Computed values

Task: estimate the r2SCAN result for trigonal ordered InAs0.5P0.5 (P3m1) ((0001) plane strained biaxially by -1%).
Answer: E(ε) − E(0) 2.362 meV per atom and average in-plane stress (σxx + σyy)/2 (tensile > 0) -1.416 GPa

Task: estimate the PET-MAD-S 1.6 (machine-learned potential) result for tetragonal Sr2ZnN2 (I4/mmm) ((001) plane strained biaxially by +1%).
Answer: E(ε) − E(0) 1.629 meV per atom and average in-plane stress (σxx + σyy)/2 (tensile > 0) 1.349 GPa

Task: estimate the PET-MAD-S 1.6 (machine-learned potential) result for monoclinic KNaH2Te2 (Pm) (+3.6% [010] uniaxial strain, lateral dimensions fixed).
Answer: E(ε) − E(0) 2.144 meV per atom and tension-positive uniaxial stress 0.632 GPa

Q: What does LDA give for monoclinic Zn2GeSiN4 (P21) ((001) plane strained biaxially by +1%)?
A: The E(ε) − E(0) is 2.584 meV per atom and the average in-plane stress (σxx + σyy)/2 (tensile > 0) is 4.046 GPa.

Q: What does PET-MAD-S 1.6 (machine-learned potential) give for Cd3SeTe2 (P3m1) (+2% uniaxial strain along [0001], other dimensions held)?
A: The E(ε) − E(0) is 2.673 meV per atom and the tension-positive uniaxial stress is 1.309 GPa.

Q: What does PET-MAD-S 1.6 (machine-learned potential) give for zinc oxide (+4.5% shear deformation between [11-20] and [0001])?
A: The E(ε) − E(0) is 2.817 meV per atom and the tangential stress is 1.698 GPa.

Task: estimate the PBE result for monoclinic ordered GeS0.5Te0.5 (Pm) (+1.6% (100) biaxial strain, out-of-plane dimension fixed) (remark: doubtful).
Answer: E(ε) − E(0) 1.977 meV per atom

Q: What does PBEsol give for rhombohedral Al8AsP3Sb4 (R3m) ([11-20] axis strained uniaxially by +1%)?
A: The E(ε) − E(0) is 0.683 meV per atom and the tension-positive uniaxial stress is 0.896 GPa.